{"formula": "rhombohedral Mg3Al2Se6", "sg": "R3, No. 146", "case": "neutral Al_i, 33 atoms per supercell", "xc": "TASK", "cell spin magnetic moment [μ_B]": 0.993, "largest on-site spin moment [μ_B]": 0.214}
{"formula": "rhombohedral K3B6O10Br", "sg": "R3m", "case": "rubidium incorporated on the potassium sublattice, on 1 of 6 sublattice sites", "xc": "HSE06 hybrid DFT", "substitutional energy [eV]": 0.16}
{"formula": "Sr2ZnPBi", "sg": "P21/m", "case": "(010) surface, 6.7 Å film", "xc": "r2SCAN+SOC", "conduction band minimum below the vacuum level [eV]": 2.89}
{"formula": "monoclinic MgCu5(100) slab", "sg": "C2/m, No. 12", "case": "15.5 Å slab", "xc": "HSE06 hybrid DFT", "remark": "doubtful: it includes the strain energy of another functional's geometry", "E_surf [J/m2]": 1.50}
{"formula": "Sc3S2", "sg": "R-3c", "case": "(0001) surface, 11.7 Å film", "xc": "GGA-PBEsol", "E_surf [J/m2]": 1.32}
{"formula": "monoclinic FePd6Zn5(100) slab", "sg": "C2/m, No. 12", "case": "13.0 Å slab", "xc": "GGA-PBEsol", "magnetic moment [Bohr magnetons per atom]": 0.29}
{"formula": "monoclinic Cd3Hg2ZnTe6", "sg": "Pm, No. 6", "case": "neutral Te_i, 24-atom cell, μi = μi(pure element)", "xc": "GGA-PBEsol", "remark": "doubtful: the cell, or its vacuum, may be too small for this result", "E_f [eV]": 1.32}
{"formula": "orthorhombic Cu3GeO4", "sg": "Pmn2_1, No. 31", "xc": "r2SCAN meta-GGA", "magnetic moment [Bohr magnetons per atom]": 0.12}
{"formula": "orthorhombic HfZr2N(100) slab", "sg": "Cmc2_1, No. 36", "case": "6.4 Å slab", "xc": "r2SCAN meta-GGA", "mean nearest-neighbour (NN) spacing [Å]": 2.154, "slab thickness between the outermost nuclei [Å]": 5.082, "shortest interatomic distance [Å]": 2.099}
{"formula": "Mg3MoN3", "sg": "Cmcm", "case": "(001) surface, 11.1 Å film", "xc": "r2SCAN meta-GGA", "work function Φ [eV]": 3.33}
{"formula": "trigonal Co2AlSi2", "sg": "P-3m1, No. 164", "case": "Zn_Co, site fraction 1/12", "xc": "r2SCAN meta-GGA", "substitutional energy [eV]": 1.80}
{"formula": "γ-VH2", "sg": "Fm-3m", "xc": "TPSS", "electronic density of states near the Fermi level (within about 0.4 eV) [states/eV per atom]": 0.536}